First-principles data

We ran r2SCAN ΔSCF on r2SCAN+rVV10 geometries on an F atom (bonded to Si) of intact adsorbed SiF4 on monoclinic ZrO₂(1̄11) hydroxylated to 4.5 bridged OH groups/nm² (coverage 0.75 per nm²) (remark: not checked against measurements; a bond of the surface opens) and found that its core-level F 1s binding-energy shift (relative to F bonded to Si in gaseous SiF4) is -4.47 eV, its initial-state part of the F 1s shift (relative to F bonded to Si in gaseous SiF4) is -3.01 eV and its final-state (screening) part of the F 1s shift (relative to F bonded to Si in gaseous SiF4) is -1.46 eV.
We ran PBEsol ΔSCF on r2SCAN+rVV10 geometries on an F atom (bonded to Xe) of intact adsorbed XeF2 on monoclinic HfO₂(001) hydroxylated to 7.6 bridged OH groups/nm² (coverage 0.95 per nm²) (remark: not checked against measurements; at best metastable, as a reacted form is lower; less sure, as electrons probably drifted into a level that the hole pulls down) and found that its core-level F 1s binding-energy shift (relative to F bonded to Xe in gaseous XeF2) is -1.28 eV.
When an F atom (bonded to Zn of the surface) of reacted ClF3 (split into ClF2 (on O and Zn) and F (on Zn)) on hydroxylated (0001) surface of wurtzite ZnO with 5.6 bridging OH groups per nm² (coverage 0.92 per nm²) is calculated with r2SCAN ΔSCF on r2SCAN+rVV10 geometries (remark: not checked against measurements; the slab has an unscreened polarization field; other products may be lower), the core-level F 1s binding-energy shift (relative to F bonded to Cl in gaseous ClF3, a mean over 3 such atoms) is -6.42 eV, the initial-state part of the F 1s shift (relative to F bonded to Cl in gaseous ClF3, a mean over 3 such atoms) is -4.84 eV and the final-state (screening) part of the F 1s shift (relative to F bonded to Cl in gaseous ClF3, a mean over 3 such atoms) is -1.58 eV.